When TaF5/fluorinated α-Al2O3(0001) (15.3 bridging F nm⁻²) (0.73 intact molecules per nm²) is calculated with r2SCAN+rVV10, the net Bader charge on the adsorbate is -0.01 e and the vacuum level shift on adsorption is 0.00 eV.